Task: estimate the HSE06 result for K6Co4O11 [C2/m, monoclinic].
Answer: cell volume per atom 18.0 Å3/atom

Q: What does r²SCAN give for Ag2AuIn5Bi [I-4m2, tetragonal]?
A: The crystal density is 8.85 g/cm^3, the decomposition energy (negative if stable) is 44 meV per atom, the cohesive energy is 2.71 eV atom⁻¹ and the D(EF) is 0.37 per eV per atom.

Task: estimate the HSE06 result for CsNbI3 [P63/mmc, hexagonal].
Answer: magnetic moment per atom 0.00 μ_B/atom

Task: estimate the r²SCAN result for Mn3Co2NiAs3 [Amm2].
Answer: formation energy per atom -0.32 eV atom⁻¹

Task: estimate the r²SCAN+rVV10 result for the (0001) surface of Cs2CaS2 [R-3m, rhombohedral].
Answer: surface formation energy 0.08 J m-2

Q: What does r²SCAN give for K2Ni2Sn(CN)4 [Fmm2]?
A: The calculated minimum vertical gap between the valence and conduction bands is 0.53 eV.

Task: estimate the r²SCAN result for Ni3Sn10As10 [P3m1, trigonal].
Answer: crystal density 6.96 g/cm^3, decomposition energy (negative if stable) 98 meV per atom, cohesive energy 3.31 eV atom⁻¹ and D(EF) 0.36 per eV per atom

Task: estimate the PBE result for ZnPtF6 [R-3].
Answer: magnetic moment per atom 0.00 μ_B/atom

Q: What does PBE give for Rb3MnO4 [P21/m, monoclinic]?
A: The calculated band gap is 1.49 eV.

Q: What does r²SCANh give for AgB3S5 [P1]?
A: The cell volume per atom is 19.1 Å3/atom.

Task: estimate the r²SCAN+D4 result for Ac2SiI2 [R-3m].
Answer: crystal density 5.95 g/cm^3 and decomposition energy (negative if stable) -15 meV per atom

Task: estimate the r²SCAN result for Ba2MgB6O12 [R-3m, rhombohedral].
Answer: crystal density 4.29 g/cm^3, decomposition energy (negative if stable) 13 meV per atom and cohesive energy 6.52 eV atom⁻¹